DFT results

At the PBE+D3(BJ) level, a sheet of 1T-SnSe2 (P-3m1) (3 layers) shows a mean NN distance of 2.726 angstrom, a thickness t measured between outermost atomic centres of 15.24 angstrom and an average interlayer distance d of 6.023 angstrom.